{"compound": "unsupported (101) nanosheet comprising 8 cationic layers of orthorhombic Pca21-Hf0.5Zr0.5O2", "system": "c is the polar axis, cation planes alternate between Hf and Zr, per 1×2 cell of 74 Å²: 3 × F⁻ addition on the positive surface, 3 × O-to-F exchange on the negative surface", "method": "r2SCAN+rVV10", "remark": "not checked against measurements", "mean bond length of F bound to 1 cation (at the polarization's positive face) [Å]": 1.92, "mean Bader charge of F bound to 1 cation (at the polarization's positive face) [e]": -0.71, "avg. F bond length (F CN = 2, positive polar face) [Å]": 2.26, "mean Bader charge of 2-coordinate fluorine at the positively polarised face [e]": -0.77, "avg. O bond length (O CN = 2, positive polar face) [Å]": 2.00, "mean Bader charge of 2-coordinate oxygen at the positively polarised face [e]": -1.26}